| Crystal | Symmetry | Theory | Volume [A^3/atom] |
|---|---|---|---|
| KNdGeS4 | P21 | r²SCAN+rVV10 | 26 |